wurtzite InSb [P63mc] / r²SCAN / ΔHf -0.24 eV per atom [expt.: InSb (cubic, F-43m): formation enthalpy = -30.5 kJ/mol (298 K)]
NiPtPdTiSi4 [Pm, monoclinic], 2/2 SL / WC / calculated bandgap 0.00 eV
ordered Ga0.5Al0.5N [I-42d, tetragonal] / AM05 / mean atomic volume 10.9 A^3/atom
SnZrGeSiO8 [Pm, monoclinic], 2/2 SL / SevenNet-0 (machine-learned potential) / ΔHf -2.23 eV per atom
TaS2, sheet, bilayer, one layer rotated by 180°, S directly above S / optB88-vdW / average DOS within approximately ±0.2 eV of the Fermi level 0.801 states/eV per atom / bilayer binding energy 0.352 J m-2
ordered Hg0.5Zn0.5S [P3m1, trigonal] / revTPSS / average electron effective mass 0.09 m_0
Sn2ZnMgO6 [Pm, monoclinic], 2/2 SL / GGA-PBEsol / ΔHf -1.75 eV per atom
FeMnPb4Se4Te2 [P3m1, trigonal], 2/2 SL / PET-OMat-S (machine-learned potential) / ΔHf -0.32 eV per atom
MoTiSe2S2 [P3m1, trigonal], 4/4 SL / GFN1-xTB (tight binding) (remark: doubtful: it relaxed to a cell whose proportions differ from the given one's by over 8%) / mean atomic volume 18.6 A^3/atom
FeCrCN [P-6m2, hexagonal], 3/3 SL / GGA-PBE (remark: doubtful) / largest local spin magnetic moment μ_spin 2.045 Bohr magnetons
Li2NaRbSe4 [P-6m2, hexagonal], 3/3 SL / GGA-PBEsol / crystal density 3.629 g/cm^3 / ⟨dNN⟩ 2.775 Å / lattice parameter along the a axis 4.831 Å / cell length c 29.76 Å / mean Na–neighbor distance (6 nearest neighbors) 3.050 Å / mean Rb–neighbor distance (6 nearest neighbors) 3.063 Å
V6NiSi [Pm-3], 1 + 1 superlattice / GGA-PBE / calculated bandgap 0.00 eV
Mn6InGaC2 [R-3m], 2 + 2 superlattice / GGA-PBEsol / average DOS within approximately ±0.4 eV of the Fermi level 0.917 states/eV per atom / spin polarization P close to the Fermi level -28.84 % / largest local spin magnetic moment μ_spin 1.483 Bohr magnetons
InPd2Ni2Au2Ge [P3m1, trigonal], 2/2 SL / GGA-PBEsol (remark: doubtful) / average DOS within approximately ±0.4 eV of the Fermi level 0.773 states/eV per atom
AsSI [Pnma, orthorhombic] / PET-OMat-S+D3(BJ) (machine-learned potential) / mean atomic volume 26.7 A^3/atom
Ni2PtFe [Pmm2, orthorhombic] / EAM (force field) / mean atomic volume 11.7 A^3/atom